First-principles data

Calculations on the reaction AlCl* + H* → Al* + HCl* on Ru(0001) with harmonic transition-state theory on rev-vdW-DF2 (remark: this method missed its lab check on barriers; no saddle was found on the path) yield a common logarithm of the rate constant of the forward reaction in s⁻¹ per site, at 200 °C and unit coverages of -9.3, a common logarithm of the rate constant of the forward reaction in s⁻¹ per site, at 300 °C and unit coverages of -5.1, a common logarithm of the rate constant of the forward reaction in s⁻¹ per site, at 400 °C and unit coverages of -2.1 and a base-10 logarithm of the per-site reverse rate constant in s⁻¹ at 300 °C and unit coverages of 12.7.